Simulation summary

SmBiS3 in Pnma / r²SCAN+rVV10 / bulk modulus 58 GPa
zinc blende Ge0.5Si0.5 in F-43m, #216 / derived from HSE06, and from the study of doping limits (r²SCAN, against HSE06's band edges) / span between the two doping limits 3.28 eV
cubic double perovskite barium zinc tungstate / r²SCAN / density 7.67 g/cm³ / energy above competing phases -17 meV/atom / cohesive energy 5.76 eV/atom
SrCd2As2 in P-3m1 / r²SCAN+rVV10 / calculated band gap 0.69 eV
Fe4Ir3(010) surface in C2/m, #12 / r²SCAN / work function 4.94 eV
ordered Sc0.25Al0.75N in Cm, #8, Ni(Al) defect / the study of a defect (r²SCAN, along one configuration coordinate) / width of the defect's emission band at half its height, at 300 K 0.52 eV / defect's Huang-Rhys factor 7.0
spessartine garnet Mn3Al2Si3O12 / r²SCAN+U (remark: without LO-TO splitting) / top optical phonon 1030 cm-1
Ti2Mo2C3 in C2/m, #12 / r²SCAN / volume 11.3 Å³/atom
Pd2CuGa6(01-11) surface in P-3m1, #164 / r²SCAN / work function 4.39 eV
SmHf2Rh3 in P4/mmm, #123 / r²SCAN / elongation of the equilibrium shape 1 / flatness of the equilibrium shape 1.186 / share of the equilibrium shape on its main form of face 27 % / mean surface energy of the equilibrium shape 1.50 J/m² / formation energy of a 5 nm particle -0.663 eV per atom / sphericity of the equilibrium shape 0.93
chalcopyrite silver aluminum selenide in I-42d, #122 / HSE06 / net moment 0.00 μB/atom
Pb2CdBr6(10-12) surface in P-31m, #162 / r²SCAN+rVV10 (remark: perhaps lowered by a distortion) / surface energy 0.19 J/m2